We ran MS1 on Ge<sub>5</sub>Si(100) (P2<sub>1</sub>/m) (slab thickness 13.8 Å, H-passivated) (remark: doubtful: it includes the strain energy of another functional's geometry) and found that its surface energy γ relative to the bulk crystal and gas-phase H<sub>2</sub> is 0.278 J/m2.
We ran LDA on SnGe(100) (P2<sub>1</sub>) (slab thickness 12.6 Å, H-passivated) (remark: doubtful: it includes the strain energy of another functional's geometry) and found that its surface energy γ relative to the bulk crystal and gas-phase H<sub>2</sub> is 0.326 J/m2.